Calculated properties

## Si₃N₄ on (001) silicon, N atom (bonded to 3 Si at 1.71 to 1.83 Å; 3.1 Å from the defect's centre; 0.4 Å into the Si from the interface) at an N vacancy with added 2 F (charge +1; 0.2 Å into the Si from the interface) in a stack
HSE results
remark: one small model of the interface
IAO atomic charge of nitrogen in the electronic ground state: -1.05 e

## crystalline Si(001) with a nitrided SiO₂ overlayer, added N atom (bonded to 3 Si at 1.70 to 1.93 Å; 0.6 Å into the Si from the interface) at a regular Si-Si bond with added N (charge -1; 1.0 Å into the Si from the interface) in a stack
HSE results
remark: one small model of the interface
IAO atomic charge of nitrogen in the electronic ground state: -1.10 e

## nitrided SiO2 on 4H-SiC(11-20), N atom (bonded to 3 Si at 1.75 to 1.77 Å; 5.1 Å from the defect's centre; 0.9 Å into the 4H-SiC from the interface) at interstitial H (charge -1; 3.5 Å into the amorphous SiO2 from the interface) in a stack
HSE results
remark: one small model of the interface
IAO atomic charge of nitrogen in the electronic ground state: -1.07 e

## SiO₂/Al₀.₂₅Ga₀.₇₅N stack with interfaces on the polar Al₀.₂₅Ga₀.₇₅N faces, N atom (bonded to 1 Al at 1.93 Å, 1 Si at 1.97 Å and 3 Ga at 1.97 to 2.31 Å; bonded to the added Si; 3.6 Å into the Al0.25Ga0.75N from the interface at the metal face (0001) of Al0.25Ga0.75N) at a Ga dangling bond (backed by three N) with Si in place of the Ga (charge +2; 1.6 Å into the Al0.25Ga0.75N from the interface at the metal face (0001) of Al0.25Ga0.75N) in a stack
HSE results
remark: one small model of the interface
IAO atomic charge of nitrogen in the electronic ground state: -0.96 e

## commensurately strained Al₀.₂₅Ga₀.₇₅N on (0001) GaN, N atom (bonded to 4 Ga at 1.92 to 1.97 Å; 3.2 Å from the defect's centre; 6.1 Å into the GaN from the interface at the N face (000-1) of GaN) at an N vacancy (charge -1; 6.2 Å into the GaN from the interface at the N face (000-1) of GaN) in a stack
HSE results
remark: one small model of the interface; the alloy is an ordered stand-in
IAO atomic charge of nitrogen in the electronic ground state: -0.85 e

## a-HfO₂/a-In₃GaZn₂O₈ stack, added N atom (bonded to 1 H at 1.02 Å, 1 Zn at 1.96 Å and 2 Hf at 2.12 to 2.19 Å; at the interface) at an O vacancy with added NH (charge 0; 0.1 Å into the amorphous In3GaZn2O8 from the interface) in a stack
HSE results
remark: one small model of the interface; a lower structure may be missing
IAO atomic charge of nitrogen in the electronic ground state: -1.10 e

## Si₃N₄/GaN stack with interfaces on the polar GaN faces, N atom (bonded to 2 Si at 1.73 to 1.76 Å and 1 Ga at 1.99 Å; 0.0 Å from the defect's centre; 1.2 Å into the amorphous Si3N4 from the interface at the Ga face (0001) of GaN) at an N dangling bond (backed by two Si and one Ga) (charge 0; spin moment 1 μB; 1.2 Å into the amorphous Si3N4 from the interface at the Ga face (0001) of GaN) in a stack
HSE results
remark: one small model of the interface; the carrier is trapped on other atoms nearby
IAO atomic charge of nitrogen in the electronic ground state: -0.98 e

## a-Al₂O₃/a-InGaZnO₄ stack, added N atom (bonded to 1 Ga at 1.93 Å, 1 Al at 1.95 Å and 2 In at 2.14 to 2.29 Å; 0.6 Å into the amorphous InGaZnO4 from the interface) at an O vacancy with 2 N in place of 2 O beside it (charge 0; 0.6 Å into the amorphous InGaZnO4 from the interface) in a stack
HSE results
remark: one small model of the interface; includes a wider rearrangement of the stack
IAO atomic charge of nitrogen in the electronic ground state: -0.98 e